Task: estimate the DFT (PBE) result for Nb in Im-3m.
Answer: K0 171 GPa
In experiments on it, the bulk modulus is 170.2 GPa (bcc).

Q: What does DFT-LDA give for a neutral titanium-on-niobium antisite defect (TiNb) in cubic Co4NbTi in No. 216 (24-atom cell, from the pure elements)?
A: The formation energy E_f is -0.45 eV.

Q: What does DFT-LDA give for an antimony substitutional on selenium (SbSe) in rhombohedral HgMgSeTe in No. 160 (1 in 7)?
A: The calculated max. energy gap near EF is 0.225 eV and the calculated gap between the highest occupied and lowest unoccupied levels is 0.000 eV.

Q: What does DFT (PBEsol) give for the (100) surface of Ti2SiGe in C2/m (8.7 Å film)?
A: The E_surf is 1.26 J/m².

Task: estimate the r²SCAN+D3(BJ) result for corundum-type O3Rh2.
Answer: enthalpy of formation -0.89 eV per atom
Experimentally, O3Rh2 (phase not stated) has a formation enthalpy of -91.5 kcal/mol (298 K).

Task: estimate the DFT (PBE) result for a neutral Hg vacancy in HgZnSiSe4 in I-4 (35-atom cell, from the pure elements).
Answer: formation energy E_f 2.21 eV

Task: estimate the DFT (PBEsol) result for a two-dimensional crystal of BrCdCl5Ge.
Answer: electron band mass 2.53 mₑ

Q: What does DFT (PBEsol) give for a (100) surface slab of HfSi (about 14 Å thick, with Sc for the outermost Hf)?
A: The average nearest-neighbor distance is 2.551 Å, the thickness between the outermost atoms is 12.32 Å and the nearest-neighbor distance between a substituted site and the rest of the film is 2.619 Å.